{"compound": "CaMg2Pt", "space_group": "Pnma", "method": "mBEEF", "DOS near EF (about ±0.4 eV) [states/eV per atom]": 0.463}
{"compound": "monoclinic Sn3GeSi2", "space_group": "Cm, #8", "method": "r²SCAN+SOC", "DOS near EF (about ±0.4 eV) [states/eV per atom]": 0.057}
{"compound": "HfN", "space_group": "P63/mmc", "system": "O substituting for N, 1 in 24", "method": "PBEsol", "energy of substitution [eV]": -1.35}
{"compound": "(001) orthorhombic SrCaInN surface", "space_group": "Cmcm, #63", "system": "14.8 Å film", "method": "r2SCAN", "⟨dNN⟩ [Å]": 2.569, "slab thickness d between the centres of the outermost atoms [Å]": 12.73, "shortest interatomic distance [Å]": 2.376}